Computed values

CdGa₂SiO₆ (P-3m1), V_Ga×, relative to the pure elements, supercell of 40 atoms by BLYP+D3 (remark: doubtful: it includes the strain energy of another functional's geometry) → formation enthalpy 7.46 eV
HfZr₂Pd (P4/mmm), V_Hf×, relative to the pure elements, supercell of 32 atoms by r²SCAN-L (remark: doubtful: it includes the strain energy of another functional's geometry) → formation enthalpy 2.79 eV
TiMo₆Al (C2/m), V_Mo× (next to 2 Al, 4 Mo and 2 Ti), relative to the pure elements, supercell of 24 atoms by LDA (remark: doubtful: it includes the strain energy of another functional's geometry) → formation enthalpy 3.17 eV
Au₂Zn₂In (P4/mbm), Au_In×, relative to the pure elements, supercell of 30 atoms by LDA (remark: doubtful: it includes the strain energy of another functional's geometry) → formation enthalpy 0.31 eV
Bi4Sb2SeTe8 (P3m1), neutral Sb interstitial, 45-atom cell, from the pure elements by LDA (remark: doubtful: it includes the strain energy of another functional's geometry) → formation enthalpy 1.31 eV
WSe₆ICl₆ (P-1), V_Se× (site 3 of 3), relative to the pure elements, supercell of 28 atoms by HSE06+D3(BJ) (remark: doubtful: it includes the strain energy of another functional's geometry) → formation enthalpy 0.50 eV
YTi2Pd9 (P4/mmm), neutral Y-on-Pd antisite (site 3 of 4), 24-atom cell, from the pure elements by SevenNet-0 (machine-learned potential) → formation enthalpy 0.83 eV
BaSn₂Te₃ (Pmc2₁), V_Ba×, relative to the pure elements, supercell of 24 atoms by MACE-MPA-0 (machine-learned potential) → formation enthalpy 3.85 eV
Sr3YPt8 (Cm), neutral Pt vacancy (site 1 of 4), 36-atom cell, from the pure elements by r2SCAN → formation enthalpy 2.28 eV
In₄Ga₂P₃As₃ (P-4m2), As_In× (site 1 of 2), relative to the pure elements, supercell of 24 atoms by TM (remark: doubtful: it includes the strain energy of another functional's geometry) → formation enthalpy 1.84 eV
InSn₃Te₄ (P4/mmm), V_In×, relative to the pure elements, supercell of 32 atoms by MACE-MPA-0 (machine-learned potential) → formation enthalpy 0.51 eV
SrPt6Ga4 (P-6m2), neutral Ga vacancy (9-fold site), 33-atom cell, from the pure elements by r2SCAN (remark: doubtful) → formation enthalpy 1.80 eV
In₂Ga₃Al₂Sb₇ (Imm2), In_Al× (site 2 of 2), relative to the pure elements, supercell of 28 atoms by HSE06 (remark: doubtful: it includes the strain energy of another functional's geometry) → formation enthalpy 0.15 eV
Zr₆FeGa₂ (P-62m), Nᵢ×, relative to the pure elements, supercell of 27 atoms by PBEsol → formation enthalpy -2.72 eV
CaRuGa2 (R-3m), neutral Ru vacancy, 32-atom cell, from the pure elements by r²SCAN+rVV10 → formation enthalpy 0.78 eV
Rb₂NiAs₂ (Cmcm), V_Rb× (16-fold site), relative to the pure elements, supercell of 30 atoms by SevenNet-l3i5 (machine-learned potential) → formation enthalpy 0.65 eV
Ba₂SrAu₆ (P-31m), Oᵢ×, relative to the pure elements, supercell of 27 atoms by SevenNet-l3i5 (machine-learned potential) → formation enthalpy -1.98 eV
MgScTiS4 (Imma), neutral Sc-on-Mg antisite, 28-atom cell, from the pure elements by MACE-MPA-0 (machine-learned potential) → formation enthalpy -0.28 eV
Zr₄CoGa (P4/mcc), Zr_Ga×, relative to the pure elements, supercell of 24 atoms by r2SCAN → formation enthalpy 1.97 eV
TaNb₃Mo₄ (Pmmm), V_Mo× (next to 4 Nb and 4 Ta), relative to the pure elements, supercell of 32 atoms by SG4 (remark: doubtful: it includes the strain energy of another functional's geometry) → formation enthalpy 3.60 eV
Sb₈Se₃ (C2/m), V_Sb× (site 1 of 4), Se-rich limit, 44-atom supercell by rVV10 → formation enthalpy 1.27 eV
Zr5C3Sn2 (P-1), neutral Zr vacancy (site 3 of 3), 30-atom cell, from the pure elements by MACE-MPA-0 (machine-learned potential) → formation enthalpy 4.49 eV
WTiMo₂S₈ (Imm2), Ti_Mo×, relative to the pure elements, supercell of 24 atoms by vdW-DF2 (remark: doubtful: it includes the strain energy of another functional's geometry) → formation enthalpy -0.31 eV
Nb₂VMo (F-43m), neutral vanadium-on-Nb antisite defect (next to 4 Mo and 4 Nb), relative to the pure elements, supercell of 32 atoms by r2SCAN → formation enthalpy 0.01 eV
Rh₃Cu₃S₈ (R-3m), Rh_Cu× (4-fold site), relative to the pure elements, supercell of 28 atoms by optB88-vdW (remark: doubtful: it includes the strain energy of another functional's geometry) → formation enthalpy -0.09 eV
Mg₂RhAl₄Ge₂ (C2/m), V_Ge×, relative to the pure elements, supercell of 36 atoms by PET-OMAD-S (machine-learned potential) → formation enthalpy 1.54 eV
Hf₂NiSi₃ (Fmmm), V_Ni×, relative to the pure elements, supercell of 36 atoms by PBEsol → formation enthalpy 1.27 eV
SnSi₄C₂Ge₃ (Cm), Cᵢ×, relative to the pure elements, supercell of 30 atoms by HSE06 (remark: doubtful: it includes the strain energy of another functional's geometry) → formation enthalpy 1.18 eV
Ti3WGeSi7 (P2), neutral Si vacancy (site 5 of 7), 36-atom cell, from the pure elements by HSE06 (remark: doubtful: it includes the strain energy of another functional's geometry) → formation enthalpy 2.37 eV
Cd3Hg2Te5 (Cm), neutral Te vacancy (next to 3 Cd and 1 Hg), 30-atom cell, from the pure elements by MS-B86bl (remark: doubtful: it includes the strain energy of another functional's geometry) → formation enthalpy 1.72 eV
ScPdZn₄ (F-43m), Hᵢ×, relative to the pure elements, supercell of 24 atoms by r²SCAN+SOC → formation enthalpy 0.71 eV
YGaAl₆N₈ (P-42m), Ga_Al× (site 1 of 3), relative to the pure elements, supercell of 32 atoms by MACE-MPA-0 (machine-learned potential) → formation enthalpy 1.75 eV